Within HSE06 hybrid DFT, Ta1 Ti1 Zn4 (space group No. 123) is found to have a theoretical Eg of 0.00 eV. In1 N4 Sc2 Y1 (space group No. 65) was studied in r2SCAN meta-GGA, where its conduction-band effective mass equals 0.34 m_e. Within r2SCAN meta-GGA, Cu2 In2 O3 S1 (space group No. 8) is found to have a wavenumber of the lowest-lying optical phonon at the Brillouin zone centre (negative if imaginary) of 65.65 1/cm. Measurements on Hf0.5Ti0.5O2 (orthorhombic, Pbcn) find an optical gap of 3.42 eV (nanostructure, nanocrystalline sputtered film, allowed indirect transition, optical transmission). ordered Hf0.5Ti0.5O2 (space group No. 12) was studied in HSE06 hybrid DFT, where its theoretical Eg equals 4.35 eV. Within PET-MAD-S 1.6 (machine-learned potential), CuGa3As2Se2 (space group P-4m2) (at 3 GPa) (remark: without LO-TO splitting) is found to have an ω_max(Γ) of 282 1/cm. Within GGA-PBEsol, cadmium tin diphosphide chalcopyrite (+3% shear strain between [110] and [001]) is found to have a strain energy of 2.883 meV/atom and a shear component of the stress tensor of 1.229 GPa. Within GGA-PBEsol, Bi1 In1 Ti6 (space group No. 187) is found to have an atomic volume of 17.8 Å³/atom. Ca2 La2 Rh1 (space group No. 123) was studied in optB88-vdW, where its atomic volume equals 36.1 Å³/atom. Within r2SCAN meta-GGA, cubic dimagnesium germanide is found to have an atomic volume of 21.5 Å³/atom. Pb3 S2 Se2 Sn1 (space group No. 65) (at 4 GPa) was studied in PET-MAD-S 1.6 (machine-learned potential), where its atomic volume equals 25.9 Å³/atom. Cd1 Pb3 Te4 (space group No. 47) (+1% biaxial strain in the (001) plane) was studied in GFN1-xTB (tight binding), where its strain energy equals 2.902 meV/atom and its mean in-plane stress σ∥ (positive = tensile) equals 1.510 GPa. L11 PdAg (space group R-3m) was studied in BEEF-vdW, where its DOS near EF (about ±0.2 eV) equals 0.491 states/eV per atom, its average electron speed at the Fermi level equals 6.228 10⁵ m/s, its direction-averaged ωp equals 5.960 eV, its ωp (basal plane) equals 6.082 eV, its free-carrier plasma energy in the c direction equals 5.708 eV and its ρ × λ (directional average) equals 10.03 10⁻¹⁶ Ω m².